Computed values

amorphous indium gallium zinc oxide with an atomic ratio of In:Ga:Zn = 4:2:3, O atom (of those within 4 Å) whose 1s level changes most at an O vacancy (charge 0) by LAK on r²SCAN geometries (remark: such values missed their lab check; a learned potential made the glass; some sites may ionize in a larger cell; some sites include a lasting rearrangement of the glass) -> site-averaged magnitude of C_Q for ¹⁷O (23 sites) 3.07 MHz, ¹⁷O NMR quadrupolar coupling magnitude abs(C_Q), lowest of 23 sites 1.54 MHz, ¹⁷O NMR quadrupolar coupling magnitude abs(C_Q), highest of 23 sites 4.76 MHz, 1σ spread in the magnitude of C_Q(¹⁷O) across 23 sites 0.99 MHz, size of the quadrupole coupling C_Q of ¹⁷O, mean over the 3 sites where it's bonded to 2 In, 1 Ga and 1 Zn 2.03 MHz, average magnitude of C_Q = e²qQ/h for ¹⁷O over the 4 sites with a bonding environment of 3 In and 1 Zn 2.32 MHz
amorphous In-Zn oxide (In:Zn = 2:1), O atom (of those within 4 Å) whose 1s level changes most at an O vacancy holding one H (charge -1; with two electrons trapped on metals) by HSE06 on r²SCAN geometries (remark: such values missed their lab check; a learned potential made the glass; most sites may ionize in a larger cell; some sites aren't minima in HSE06; some sites include a lasting rearrangement of the glass; most sites are probably less stable than at charge +1) -> site-averaged magnitude of C_Q for ¹⁷O (22 sites) 3.46 MHz, ¹⁷O NMR quadrupolar coupling magnitude abs(C_Q), lowest of 22 sites 1.26 MHz, ¹⁷O NMR quadrupolar coupling magnitude abs(C_Q), highest of 22 sites 5.59 MHz, 1σ spread in the magnitude of C_Q(¹⁷O) across 22 sites 1.34 MHz, average magnitude of C_Q = e²qQ/h for ¹⁷O over the 4 sites with a bonding environment of 2 In and 1 Zn 4.45 MHz, mean abs(C_Q) of ¹⁷O over 6 sites coordinated by 3 In 4.58 MHz
amorphous InGaZnO4 of low density (5.53 g/cm³), O atom (of those within 4 Å) whose 1s level changes most at an O vacancy (charge +2) by LAK on r²SCAN geometries (remark: such values missed their lab check; a learned potential made the glass; some sites include a lasting rearrangement of the glass) -> site-averaged magnitude of C_Q for ¹⁷O (33 sites) 3.90 MHz, ¹⁷O NMR quadrupolar coupling magnitude abs(C_Q), lowest of 33 sites 1.59 MHz, ¹⁷O NMR quadrupolar coupling magnitude abs(C_Q), highest of 33 sites 6.59 MHz, 1σ spread in the magnitude of C_Q(¹⁷O) across 33 sites 1.42 MHz, average magnitude of C_Q = e²qQ/h for ¹⁷O over the 3 sites with a bonding environment of 1 Ga and 3 Zn 2.25 MHz
amorphous In-Ga oxide (In:Ga = 3:1), hydroxyl's O at interstitial H (charge -1; with two electrons trapped on metals) by r²SCAN (remark: such values missed their lab check; a learned potential made the glass; most sites may ionize in a larger cell; some sites aren't minima in HSE06; some sites include a lasting rearrangement of the glass; most sites are probably less stable than at charge +1) -> mean abs(C_Q) of ¹⁷O over 9 sites coordinated by 3 In 4.30 MHz, average magnitude of C_Q = e²qQ/h for ¹⁷O over the 4 sites with a bonding environment of 1 In and 1 Ga 5.11 MHz
amorphous indium gallium zinc oxide with an atomic ratio of In:Ga:Zn = 1:3:6, hydroxyl's O at interstitial H (charge +1) by LAK on r²SCAN geometries (remark: such values missed their lab check; a learned potential made the glass; some sites aren't minima in HSE06; some sites include a lasting rearrangement of the glass) -> average magnitude of C_Q = e²qQ/h for ¹⁷O over the 3 sites with a bonding environment of 1 In and 1 Zn 7.07 MHz, average magnitude of C_Q = e²qQ/h for ¹⁷O over the 6 sites with a bonding environment of 1 In and 2 Zn 4.72 MHz, mean abs(C_Q) of ¹⁷O over 8 sites coordinated by 3 Zn 4.80 MHz
amorphous In-Ga mixed oxide with a molar In-to-Ga ratio of 2:1, O atom (of those within 4 Å) whose 1s level changes most at an O vacancy (charge 0) by r²SCAN (remark: such values missed their lab check; a learned potential made the glass; some sites may ionize in a larger cell; some sites aren't minima in HSE06; some sites include a lasting rearrangement of the glass) -> average magnitude of C_Q = e²qQ/h for ¹⁷O over the 8 sites with a bonding environment of 3 In and 1 Ga 2.70 MHz, mean abs(C_Q) of ¹⁷O over 3 sites coordinated by 4 In 3.21 MHz, average magnitude of C_Q = e²qQ/h for ¹⁷O over the 5 sites with a bonding environment of 1 In and 2 Ga 4.25 MHz
amorphous indium gallium zinc oxide with an atomic ratio of In:Ga:Zn = 4:1:1, O atom (of those within 4 Å) whose 1s level changes most at an O vacancy (charge 0) by r²SCAN (remark: such values missed their lab check; a learned potential made the glass; some sites may ionize in a larger cell; some sites aren't minima in HSE06; some sites include a lasting rearrangement of the glass) -> site-averaged magnitude of C_Q for ¹⁷O (25 sites) 3.58 MHz, ¹⁷O NMR quadrupolar coupling magnitude abs(C_Q), lowest of 25 sites 0.96 MHz, ¹⁷O NMR quadrupolar coupling magnitude abs(C_Q), highest of 25 sites 5.97 MHz, 1σ spread in the magnitude of C_Q(¹⁷O) across 25 sites 1.44 MHz, average magnitude of C_Q = e²qQ/h for ¹⁷O over the 4 sites with a bonding environment of 2 In and 1 Ga 4.46 MHz, average magnitude of C_Q = e²qQ/h for ¹⁷O over the 3 sites with a bonding environment of 2 In and 1 Zn 5.19 MHz
amorphous Ga-Zn mixed oxide with a molar Ga-to-Zn ratio of 5:1, O atom (of those within 4 Å) whose 1s level changes most at an O vacancy holding one H (charge +1) by r²SCAN (remark: such values missed their lab check; a learned potential made the glass; some sites include a lasting rearrangement of the glass) -> site-averaged magnitude of C_Q for ¹⁷O (24 sites) 5.08 MHz, ¹⁷O NMR quadrupolar coupling magnitude abs(C_Q), lowest of 24 sites 2.93 MHz, ¹⁷O NMR quadrupolar coupling magnitude abs(C_Q), highest of 24 sites 6.79 MHz, 1σ spread in the magnitude of C_Q(¹⁷O) across 24 sites 0.93 MHz, average magnitude of C_Q = e²qQ/h for ¹⁷O over the 9 sites with a bonding environment of 2 Ga and 1 Zn 5.07 MHz, mean abs(C_Q) of ¹⁷O over 12 sites coordinated by 3 Ga 5.32 MHz
amorphous In-Zn mixed oxide with a molar In-to-Zn ratio of 1:5, O atom (of those within 4 Å) whose 1s level changes most at interstitial H (charge -1) by LAK on r²SCAN geometries (remark: such values missed their lab check; a learned potential made the glass; some sites aren't minima in HSE06; some sites include a lasting rearrangement of the glass; most sites probably have a lower form) -> site-averaged magnitude of C_Q for ¹⁷O (24 sites) 2.57 MHz, ¹⁷O NMR quadrupolar coupling magnitude abs(C_Q), lowest of 24 sites 1.34 MHz, ¹⁷O NMR quadrupolar coupling magnitude abs(C_Q), highest of 24 sites 5.13 MHz, 1σ spread in the magnitude of C_Q(¹⁷O) across 24 sites 0.90 MHz, average magnitude of C_Q = e²qQ/h for ¹⁷O over the 3 sites with a bonding environment of 1 In and 2 Zn 2.75 MHz, average magnitude of C_Q = e²qQ/h for ¹⁷O over the 8 sites with a bonding environment of 1 In and 3 Zn 2.49 MHz